{"formula": "1T-SnSe2", "sg": "No. 164", "case": "+4.5% strain applied along the [11-20] axis", "xc": "DFT (LDA)", "remark": "doubtful: the gap is so narrow that the bands may be crossed or inverted", "calculated direct band gap [eV]": 0.489, "expt.": "unstrained SnSe2 (CdI2 type, P-3m1): smallest direct gap 1.62 eV (single crystal, 300 K, forbidden direct transitions, optical absorption edge)"}
{"formula": "MgAgAs-type TiPtGe", "case": "biaxial ε∥ = -0.8%, (001) plane", "xc": "DFT (LDA)", "calculated direct band gap [eV]": 1.716}
{"formula": "RbCdCl3", "sg": "P63/mmc", "case": "+1.5% biaxial strain in the (10-10) plane, other dimensions held", "xc": "optB86b-vdW", "calculated direct band gap [eV]": 3.462}
{"formula": "Mg3Se2Te", "sg": "No. 44", "xc": "DFT-HSE06", "calculated direct band gap [eV]": 2.984}
{"formula": "Ag3TaSSe3", "sg": "R3m", "case": "-2.25% biaxial strain in the (0001) plane", "xc": "r2SCAN+D3(BJ)-ATM+SOC", "calculated direct band gap [eV]": 2.255}
{"formula": "MgZn2Se3", "sg": "I-4m2", "case": "-1% biaxial strain in the (001) plane", "xc": "DFT-HSE06", "calculated direct band gap [eV]": 2.771}
{"formula": "calcium tungsten sulfide (CaWS4)", "sg": "No. 88", "xc": "LC-ωPBE+SOC", "calculated direct band gap [eV]": 6.457}
{"formula": "InGa3P3Sb", "sg": "No. 160", "case": "in the unit cell of InAl3P3Sb", "xc": "HISS", "calculated direct band gap [eV]": 0.685}
{"formula": "palladium lead bromide (PdPbBr6)", "sg": "No. 166", "xc": "DFT-PBEsol", "remark": "doubtful: the gap is so narrow that the bands may be crossed or inverted", "calculated direct band gap [eV]": 0.283}
{"formula": "Cs5H3F2", "sg": "C2/m", "case": "+2.4% biaxial strain in the (001) plane, other dimensions held", "xc": "PBE0-1/3", "calculated direct band gap [eV]": 5.173}
{"formula": "LiHSe", "sg": "No. 38", "xc": "DFT (LDA)", "calculated direct band gap [eV]": 2.107}
{"formula": "RbKCaSnO4", "sg": "No. 10", "case": "(001) in-plane biaxial strain of +3%, no out-of-plane cell relaxation", "xc": "HISS", "calculated direct band gap [eV]": 4.349}